Within r²SCAN, a Si vacancy with added 2 H near the interface of SiO2 on Si(001) (model 3) (3.4 Å on the silicon side of interface no. 1) (remark: one site in one model; includes a wider rearrangement of the stack; not checked against measurements) is found to have a binding energy (positive if bound) relative to 2 separate atoms of interstitial H 8.3 Å into the Si (Fermi level at the CBM of Si) of 4.02 eV.